Calculated properties

Formula; Space group; Method; Remark; Energy of mixing ΔE_mix (reference states: Mg2SiO4 and Mg2GeO4, both in space group Pnma) [meV/atom]
Mg8Si3GeO16; Pm, #6; PBE0; doubtful: it includes the strain energy of another functional's geometry; 2.515
Mg4SiGeO8; Pmc21; BLYP+D3(BJ); doubtful: it includes the strain energy of another functional's geometry; 4.712